[PBEsol] OH-terminated α-cristobalite SiO2(101) with 4.9 single Si-OH groups per nm², band of the antisymmetric C-H stretch of CH3 bonded to Hf (2 modes per cell) at the reacting site after the step O-H* + HfCp2Me2 → O-Hf(C5H5)2Me* + CH4, cell area 1.6 nm² (remark: such values missed their lab check in r2SCAN+rVV10; the product may have lower forms): ω_harm (intensity-weighted mean) = 3018 cm-1